According to optB88-vdW, the Pb-Sn compound Pb$_5$Sn$_3$ in R3m has a ΔE$_f$ of 0.21 eV per atom.
At the rev-vdW-DF2 level, SrCu2SiS3Se in P1 (remark: doubtful: it includes the strain energy of another functional's geometry) shows a ΔE$_f$ of -0.90 eV per atom.
At the r2SCAN level, calcium magnesium aluminum carbide (Ca$_2$MgAl$_6$C$_6$) in P$\bar{3}$1m shows a ΔE$_f$ of -0.34 eV per atom.
At the r²SCAN+D3(BJ)-ATM level, copper vanadium oxide (CuVO$_3$) in Cmcm shows a ΔE$_f$ of -1.83 eV per atom.